| crystal | system | method | remark | result |
|---|---|---|---|---|
| conversion of MoO(N(CH₃)₂) adsorbed on Mo(321) into surface-bound Mo(N(CH₃)₂) and one oxygen adatom | - | rev-vdW-DF2 | this method missed its lab check | activation barrier relative to the adsorbed reactant 0.61 eV |
| reaction Al(C2H5)* → Al* + C2H5* on Al/Sc-terminated Al3Sc(111) precovered with 13.8 Al per nm² | slab area 1.16 × 10⁻¹⁴ cm² per cell | RPBE//rev-vdW-DF2 | the saddle has no imaginary mode on a rigid slab | activation barrier relative to the adsorbed reactant 0.92 eV; reverse Ea relative to isolated adsorbed products 0.34 eV; ETS(covered) − ETS(clean), both relative to the gas phase -0.16 eV |
| decomposition of surface-bound CH₂NCH₂ to surface-bound CH₂NCH and hydrogen adatom on Ir(111) | - | r2SCAN+rVV10//rev-vdW-DF2 | the same calculation in rev-vdW-DF2 missed its lab check | activation barrier relative to the adsorbed reactant 0.49 eV |
| decomposition of surface-bound N₂O to surface-bound NO and nitrogen adatom on Co(0001) | - | optB88-vdW//rev-vdW-DF2 | the same calculation in rev-vdW-DF2 missed its lab check | activation barrier relative to the adsorbed reactant 0.32 eV; energy of the activated complex relative to the reactant in the gas phase -0.50 eV |
| the reaction P2* → 2 P* on Ru(10-15) | - | RPBE//rev-vdW-DF2 | the saddle has no imaginary mode on a rigid slab; the top lies below the separated reactants or products | activation barrier relative to the adsorbed reactant -0.01 eV |
| the reaction CNH* → NH* + C* on N-terminated ε-TaN(10-11) | - | r2SCAN+rVV10//rev-vdW-DF2 | the same calculation in rev-vdW-DF2 missed its lab check | activation barrier relative to the adsorbed reactant 1.44 eV |
| the reaction Rh(Me-amd)(CO)2* → Rh(CO)2* + Me-amd* on Rh(111) | Me-amd: N,N'-dimethylacetamidinate | rev-vdW-DF2 | this method missed its lab check | activation barrier relative to the adsorbed reactant 0.27 eV; energy of the activated complex relative to the reactant in the gas phase -3.29 eV |
| the reaction NiCp2* → Ni(Cp)* + (Cp)* on Ni-terminated δ-Ni2Si(100) (axes b < a < c) precovered with 6.4 CH3 per nm² | 1.57 nm² cell | optB88-vdW//rev-vdW-DF2 | the same calculation in rev-vdW-DF2 missed its lab check on clean surfaces' barriers; a lower path may have been missed; DFT didn't follow the whole path | activation barrier relative to the adsorbed reactant 1.54 eV; energy of the activated complex relative to the reactant in the gas phase 0.49 eV |
| CH₂C(C)N(ads) → CH₂CC(ads) + N(ads) on Al-terminated Al₃Ta(110) | - | r2SCAN+rVV10//rev-vdW-DF2 | the same calculation in rev-vdW-DF2 missed its lab check | activation barrier relative to the adsorbed reactant 1.42 eV |
| reaction SiI₂(a) → SiI(a) + I(a) on RhSi(011) in the MnP structure with Si termination (axes b < a < c) | - | rev-vdW-DF2 | this method missed its lab check | activation barrier relative to the adsorbed reactant 0.35 eV; energy of the activated complex relative to the reactant in the gas phase -2.70 eV |
| the reaction Al(N(CH3)2)F* → AlF* + N(CH3)2* on Al-terminated RuAl(100) | - | optB88-vdW//rev-vdW-DF2 | the same calculation in rev-vdW-DF2 missed its lab check | activation barrier relative to the adsorbed reactant 1.09 eV |
| bond-breaking step that turns adsorbed SiH₃Cl into adsorbed SiH₂Cl plus hydrogen adatom on Co/Si-terminated CoSi(100) | - | RPBE//rev-vdW-DF2 | it probably has a faster way to split | activation barrier relative to the adsorbed reactant 0.35 eV; energy of the activated complex relative to the reactant in the gas phase -0.39 eV |